Calculated properties

According to RPBE//rev-vdW-DF2, the surface dissociation step CH3N(CH2)CH3* + * → CH3N(CH)CH3* + H* on Al/Ru-terminated RuAl(110) has an activation barrier relative to the adsorbed reactant of 0.25 eV.

At the r2SCAN+rVV10//rev-vdW-DF2 level, the formation of 2 H* from surface-bound H2 on the (321) facet of Mo with CO already adsorbed at an areal density of 9.0 nm⁻² (surface cell area 1.11 nm²) (remark: the same calculation in rev-vdW-DF2 missed its lab check on clean surfaces' barriers; the layer has a lower arrangement that the search missed; the search may have missed a lower arrangement of the layer) shows an activation barrier relative to the adsorbed reactant of 0.18 eV, an Ea,app (from the gas-phase reactant) of -0.13 eV and a difference in gas-referenced transition-state energy between the covered and clean surfaces (covered − clean) of 0.43 eV.